Simulation summary

Formula  Symmetry  Method  Result
CaMnPH  P4/nmm  r²SCAN  magnetic moment per atom 0.00 Bohr magnetons per atom
Sr3Cu4Zn4  C2/m  r²SCAN  interband contribution to ε_2 at 0.5 eV 86; interband contribution to ε_2 at 0.75 eV 41; interband contribution to ε_2 at 1 eV 30; interband contribution to ε_2 at 1.25 eV 27; interband contribution to ε_2 at 1.5 eV 20; interband contribution to ε_2 at 2 eV 9.5